Computed values

* DyTaO4 [P2/c], at 300 K: r2SCAN frequency at 50% cumulative lattice thermal conductivity 64 1/cm, frequency at 90% cumulative lattice thermal conductivity 276 1/cm
* MgCuSn [F-43m]: r2SCAN vibrational free energy F_vib at T = 50 K 29 meV/atom, vibrational free energy F_vib at T = 100 K 25 meV/atom, vibrational free energy F_vib at T = 200 K 6 meV/atom, vibrational free energy F_vib at T = 298 K -25 meV/atom, vibrational free energy F_vib at T = 600 K -162 meV/atom, vibrational free energy F_vib at T = 1000 K -403 meV/atom
* CaFeOS [P63mc]: r2SCAN (remark: without LO-TO splitting) highest Γ-point phonon frequency 669 1/cm
* Ba3CrO6 [Cmc21]: HSE06 with spin–orbit coupling (remark: The electrons are so heavy that they may hop rather than move in bands, which the calculation assumes) ratio of a-axis electrical conductivity to relaxation time at 900 K without doping 1.5e-05 ×10¹⁸ per Ω m s, conductivity-to-relaxation-time ratio (undoped, b direction, 900 K) 1.2e-05 ×10¹⁸ per Ω m s, undoped electrical conductivity over relaxation time along the c axis at 900 K 0.00038 ×10¹⁸ per Ω m s
* Co2B2O5 [P-1], at T = 300 K: r2SCAN+U frequency at 50% cumulative lattice thermal conductivity 64 1/cm, frequency at 90% cumulative lattice thermal conductivity 174 1/cm
* YAgMgTe3 [P21/m], holes: r2SCAN with spin–orbit coupling (remark: The undoped crystal's own electrons and holes change the coefficient by 10 μV/K or more up to 10¹⁸ per cm³ at 600 K and up to 10¹⁹ at 900 K, and the second set's often at heavier doping and lower temperature too. Those values, of which some even have their sign reversed, hang on the gap, and on giving electrons and holes the same relaxation time. r2SCAN usually makes a gap too narrow. HSE06 gives these bands a gap of 0.89 eV) maximum S²σ/τ at 300 K for abs(S) ≥ 100 μV/K 3.1 ×10¹⁰ W/(m K² s)
* Cs2PdC2 [P-3m1], free holes: HSE06 with spin–orbit coupling maximum PF/τ at 300 K 44 ×10¹⁰ W/(m K² s), maximum PF/τ at 600 K 85 ×10¹⁰ W/(m K² s), maximum PF/τ at 900 K 110 ×10¹⁰ W/(m K² s)
* Sr2YRuO6 [P21/c], at 300 K: r2SCAN a-axis lattice thermal conductivity of a single 100 nm grain 2.2 W/m-K, grain-interior phonon thermal conductivity parallel to b at 100 nm grain size 2.3 W/m-K, lattice contribution to the thermal conductivity along c within one grain of size 100 nm 2.4 W/m-K
* PX-phase PbTiO3, O 1s XPS peak: HSE06 binding energy relative to the valence band maximum 526.90 eV
* BaAg2HfS4 [I222]: r2SCAN and r2SCAN+rVV10 (remark: signs depend on the cell's orientation) Pockels coefficient r52 -4.92 pm/V, Pockels coefficient r41 -3.74 pm/V, Pockels coefficient r63 -3.58 pm/V
* C12H24Br2CaN6O7 [C2]: r2SCAN refractive index with the optical electric field at polar angle 32° from the z-axis and azimuthal angle 0° from the x-axis 1.542, index of refraction for b-polarized light 1.629, refractive index with the optical electric field at polar angle 58° from the z-axis and azimuthal angle 180° from the x-axis 1.655
* Zn3TeSe2 [Cc]: r2SCAN+rVV10 rms displacement u_rms of Se along [100] at T = 298 K 0.098 angstrom, u_rms(Se) along b at 298 K 0.098 angstrom, rms displacement of Se along c at 298 K 0.100 angstrom
* DyMoB4 [Pbam]: HSE06 Seebeck coefficient at zero doping and T = 300 K 3 μV/K, Seebeck coefficient at zero doping and T = 600 K -17 μV/K, Seebeck coefficient at zero doping and T = 900 K -27 μV/K
* PtP2 [Pnnm], at 600 K: r2SCAN lattice thermal conductivity κ_L in the a direction 30 W/m-K, b-axis lattice thermal conductivity 32 W/m-K, κ_lat (c axis) 42 W/m-K
* Se2S [P1]: r2SCAN and r2SCAN+rVV10 static ε_r 6.1
* TaIrSi [Pnma]: HSE06 with spin–orbit coupling undoped electrical conductivity over relaxation time along the c axis at 300 K 42 ×10¹⁸ per Ω m s, undoped electrical conductivity over relaxation time along the c axis at 600 K 42 ×10¹⁸ per Ω m s, undoped electrical conductivity over relaxation time along the c axis at 900 K 42 ×10¹⁸ per Ω m s